Simulation summary

one NH₃ molecule on free-standing monolayer 1H-MoS₂ with a hole of one ring (three Mo and three S columns), chemisorbed | r2SCAN+rVV10 (remark: one such state, which may not be the lowest) | largest displacement of an atom of the sheet 0.16 Å | net spin moment 0.00 μB | size of the largest atomic moment that opposes the main one (in its PAW sphere) 0.48 μB | size of the largest atomic moment (in its PAW sphere) 0.48 μB
one N2 molecule on free-standing graphene with a divacancy, at the bottom of the physisorption potential well | r2SCAN+rVV10 (remark: the molecule can also react with the sheet) | largest displacement of an atom of the sheet 0.01 Å | net spin moment 0.00 μB